compound, case, method, remark, zero-point energy correction to the barrier [eV], attempt frequency ν_0 (T = 300 °C) [s⁻¹]
inward diffusion of O at the Sc-terminated ScSi(010) surface, "axes c < a < b, the most weakly bound atom of an adsorbed layer of 5.2 O atoms/nm² (3 per cell), with the others left on the surface, from its most stable site up to 2.15 Å deep to that 2.15 to 4.3 Å deep", rev-vdW-DF2, "not checked against measurements; rough, as the saddle is mainly a motion of other atoms; the saddle leads to a state with a displaced host atom", -0.05, 1.3e+13